Formula; System; Theory; Remark; Saddle-point energy relative to the isolated reactants [eV]; Activation barrier from the adsorbed state [eV]
methyl-terminated amorphous SiO2 with residual OH (2.8 Si-CH3 and 1.4 OH per nm²), a model of SiOCH; "reaction [CHO2]* + Ru(tmm)(CO)3 → [CHO2]Ru(tmm)(CO)2* + CO (Ru(tmm)(CO)3 = tricarbonyl(trimethylenemethane)ruthenium) at a full inhibitor layer of HCOOH (bound by HCOOH + OH* → CHO2* + H2O; 1.4 per nm²), less one molecule per cell,, 1.45 nm² cell"; optB88-vdW//r²SCAN+rVV10; "not checked against measurements; from a constrained structure, not a true saddle; one patch of a glass that a learned potential made; the slab may have a lower form"; 1.16; 1.84